Computed values

O6 Sc1 Y3 (Ibca) by DFT-r2SCAN → ρ 4.78 g cm⁻³, formation energy with respect to competing phases 32 meV per atom, E_coh per atom 7.18 eV/atom
Cd1 Mg1 Te2 (P-4m2) by r2SCAN+rVV10 → ρ 5.19 g cm⁻³, formation energy with respect to competing phases 101 meV per atom, E_coh per atom 2.71 eV/atom
NiSn (P6/mmm) by DFT-r2SCAN → ρ 8.64 g cm⁻³, formation energy with respect to competing phases 38 meV per atom, E_coh per atom 4.13 eV/atom, total DOS at the Fermi energy 0.61 per eV per atom
AgCuZnSiS4 (I-4) by DFT-HSE06 → V/N 20 Å3/atom
F4 Rb2 Sn1 (Pnma) by DFT-HSE06 → calculated electronic band gap 2.9 eV
In1 Rh1 Tm4 (F-43m), V_In⁰ defect, In-rich by DFT-r2SCAN → E_f 2.6 eV
B8 Ba24 F1 O24 P7 (Cm) by DFT-HSE06 → calculated E_g^SOC 0.92 eV
Ni4 Si2 Zr1 (P4_2/mnm), (210) facet, spin-paired calculation by DFT-r2SCAN → vacuum work function 4.2 eV
CrTi2VN4 (I-4m2), interstitial H by DFT-r2SCAN → H–host binding energy for a single guest atom -2.28 eV, effective volume of one added hydrogen atom 4.6 Å³, total magnetic moment of the cell with one extra H atom relative to the pristine cell 0.14 μB
Hf2 Ni1 (I4/mcm), (310) facet, spin-paired calculation by DFT-r2SCAN → surface energy γ 2.1 J m⁻²
Ca1 Fe2 O24 P6 Sb2 (R-3), (2-1-16) facet by r2SCAN+U → surface energy γ 1.1 J m⁻²
Co2 Er3 Ge3 (Cmcm) by DFT-r2SCAN → shear modulus 70 GPa, Young's modulus 172 GPa
full-Heusler Ru2VGa, (331) facet by r2SCAN+rVV10 → vacuum work function 4.4 eV
Ba1 Ca1 O6 Sr1 Te1 (R3), (10-14) facet by DFT-r2SCAN → surface energy γ 1.3 J m⁻²
Ge1 S36 Ti19 (P-3m1) by DFT-r2SCAN → proportion of the equilibrium particle surface occupied by the dominant facet type 73 %, flatness of the equilibrium crystal habit 8.09, elongation of the equilibrium crystal shape 1, ΔE_f (5 nm particle) -1.449 eV/atom
Bi7 Te9 Y8 (P-4m2) by r2SCAN+rVV10 → Young's modulus 87 GPa
Li2 Se4 Si1 Zn1 (I-42m) by r2SCAN+rVV10 → ρ 3.98 g cm⁻³, formation energy with respect to competing phases 23 meV per atom, E_coh per atom 3.52 eV/atom
Cs1 F7 K2 Si1 (P4/mbm) by r2SCAN+rVV10 → ρ 3.63 g cm⁻³, E_coh per atom 4.62 eV/atom
(SF6)(F2) (C2/c), (010) surface by r2SCAN+rVV10 → surface energy γ 0.1 J m⁻²
Ga2 Ge5 Ni4 (R-3m) by DFT-PBEsol → net magnetic moment μ 0.0 μB/atom
GaAlC2H6Te2 (P2) by DFT-r2SCAN → heat of formation -0.3 eV/atom
Nb1 Pd1 Si1 (Pnma), V_Nb⁰ defect, Nb-rich by r2SCAN+rVV10 → E_f 2.5 eV
Br1 La2 Ni2 (P-6m2) by DFT-r2SCAN → ρ 6.43 g cm⁻³, formation energy with respect to competing phases -46 meV per atom, E_coh per atom 4.59 eV/atom, total DOS at the Fermi energy 0.89 per eV per atom
As1 Cs1 O4 Zn1 (P2_1/c) by DFT-r2SCAN → heat of formation -1.7 eV/atom